Calculated properties

| Formula | System | Functional | Result |
|---|---|---|---|
| first transition state in the aqueous cleavage of the Ti-N bond of Ti(OH)3-NHTi(OH)3 (a cluster model of the oxidised surface of a nitride of Ti) by HCl | 3 further explicit waters, etchant at 1 mol/L, its parts already together, a path on which the metal first binds the new group; at this point: Ti-Cl forms | ωB97M-V/SMD//B3LYP-D4 | WBI of the Ti–N bond to the leaving group 0.49; intrinsic atomic orbital (IAO) charge on the Ti center 1.46 e; q_IAO(leaving N) -0.91 e; Wiberg index for the partially formed Ti-Cl bond 0.19 |
| second transition state in the aqueous cleavage of the Ti-N bond of Ti(OH)3-NH2 (a cluster model of the oxidised surface of a nitride of Ti) by HF2⁻ | 3 further explicit waters, etchant at 1 mol/L, a path on which the metal first binds the new group; at this point: Ti-F forms | ωB97M-V/SMD//B3LYP-D4 | WBI of the Ti–N bond to the leaving group 0.38; intrinsic atomic orbital (IAO) charge on the Ti center 1.40 e; q_IAO(leaving N) -0.80 e; Wiberg index for the partially formed Ti-F bond 0.04 |
| first intermediate in the aqueous cleavage of the Ti-N bond of Ti(OH)3-NH2 (a cluster model of the oxidised surface of a nitride of Ti) by HF2⁻ | 3 further explicit waters, etchant at 1 mol/L, a path on which the metal first binds the new group; at this point: with the bond whole and a new group other than water on the metal | ωB97M-V/SMD//B3LYP-D4 | WBI of the Ti–N bond to the leaving group 0.38; intrinsic atomic orbital (IAO) charge on the Ti center 1.43 e; q_IAO(leaving N) -0.80 e; Wiberg bond index of the newly formed Ti–F bond 0.56 |
| first intermediate in the aqueous cleavage of the Ti-N bond of Ti(NH2)3-NHTi(NH2)3 (a cluster model of a nitrogen-rich nitride of Ti) by HF with H3O⁺ | 3 further explicit waters, etchant at 1 mol/L, its parts already together, a path on which the metal first binds the new group; at this point: with the bond whole and a new group other than water on the metal | ωB97M-V/SMD//B3LYP-D4 | WBI of the Ti–N bond to the leaving group 0.51; intrinsic atomic orbital (IAO) charge on the Ti center 1.41 e; q_IAO(leaving N) -0.92 e |
| the third transition state in the aqueous cleavage of the Ti-N bond of Ti(OH)3-NHTi(OH)3 (a cluster model of the oxidised surface of a nitride of Ti) by Cl⁻ | 3 further explicit waters, etchant at 1 mol/L, a path on which the metal first binds the new group; at this point: Ti-N breaks | ωB97M-V/SMD//B3LYP-D4 | WBI of the Ti–N bond to the leaving group 0.07; intrinsic atomic orbital (IAO) charge on the Ti center 1.33 e; q_IAO(leaving N) -0.92 e |
| first transition state in the aqueous cleavage of the Ti-N bond of Ti(NH2)3-NHTi(NH2)3 (a cluster model of a nitrogen-rich nitride of Ti) by H2O2 (keeping its O-O bond) | 3 further explicit waters, etchant at 1 mol/L, a path on which the metal first binds the new group; at this point: Ti-O forms and H transfer | ωB97M-V/SMD//B3LYP-D4 | WBI of the Ti–N bond to the leaving group 0.46; intrinsic atomic orbital (IAO) charge on the Ti center 1.28 e; q_IAO(leaving N) -0.93 e; Wiberg index for the partially formed Ti-O bond 0.12 |
| the transition state in the aqueous cleavage of the Ti-N bond of Ti(NH2)3-NHTi(NH2)3 (a cluster model of a nitrogen-rich nitride of Ti) by HCl | 3 further explicit waters, etchant at 1 mol/L, its parts already together, direct path with no adduct; at this point: Ti-Cl forms and Ti-N breaks | ωB97M-V/SMD//B3LYP-D4 | WBI of the Ti–N bond to the leaving group 0.04; intrinsic atomic orbital (IAO) charge on the Ti center 1.38 e; q_IAO(leaving N) -0.92 e |
| the first intermediate in the aqueous cleavage of the Ti-N bond of Ti(OH)3-NHTi(OH)3 (a cluster model of the oxidised surface of a nitride of Ti) by NH2OH (by its O) | 3 further explicit waters, etchant at 1 mol/L, a path on which the metal first binds the new group; at this point: with the bond whole and a new group other than water on the metal | ωB97M-V/SMD//B3LYP-D4 | WBI of the Ti–N bond to the leaving group 0.47; intrinsic atomic orbital (IAO) charge on the Ti center 1.40 e; q_IAO(leaving N) -0.96 e |
| second transition state in the aqueous cleavage of the Ti-N bond of Ti(OH)3-NHTi(OH)3 (a cluster model of the oxidised surface of a nitride of Ti) by H2O2 (keeping its O-O bond) | 3 further explicit waters, etchant at 1 mol/L, a path on which the metal first binds the new group; at this point: H transfer | ωB97M-V/SMD//B3LYP-D4 | WBI of the Ti–N bond to the leaving group 0.48; intrinsic atomic orbital (IAO) charge on the Ti center 1.38 e; q_IAO(leaving N) -0.96 e |
| first transition state in the aqueous cleavage of the Ti-N bond of Ti(NH2)3-NHTi(NH2)3 (a cluster model of a nitrogen-rich nitride of Ti) by HF | 3 further explicit waters, etchant at 1 mol/L, a path on which the metal first binds the new group; at this point: Ti-F forms | ωB97M-V/SMD//B3LYP-D4 | WBI of the Ti–N bond to the leaving group 0.47; intrinsic atomic orbital (IAO) charge on the Ti center 1.29 e; q_IAO(leaving N) -0.94 e; Wiberg index for the partially formed Ti-F bond 0.04 |
| the intermediate in the aqueous cleavage of the Ti-N bond of Ti(OOH)(OH)2-NHTi(OH)3 (a cluster model of titanium nitride in peroxide) by F⁻ | 3 further explicit waters, etchant at 1 mol/L, a path on which the metal first binds the new group; at this point: with the bond whole and a new group other than water on the metal | ωB97M-V/SMD//B3LYP-D4 | WBI of the Ti–N bond to the leaving group 0.42; intrinsic atomic orbital (IAO) charge on the Ti center 1.39 e; q_IAO(leaving N) -0.97 e; Wiberg bond index of the newly formed Ti–F bond 0.60 |
| first transition state in the aqueous cleavage of the Ti-N bond of TiF3-NH2 (a cluster model of the oxidised surface of a nitride of Ti) by HF with H3O⁺ | 3 further explicit waters, etchant at 1 mol/L, its parts already together, a path on which the metal first binds the new group; at this point: Ti-F forms and H transfer | ωB97M-V/SMD//B3LYP-D4 | WBI of the Ti–N bond to the leaving group 0.41; intrinsic atomic orbital (IAO) charge on the Ti center 1.62 e; q_IAO(leaving N) -0.78 e; Wiberg index for the partially formed Ti-F bond 0.05 |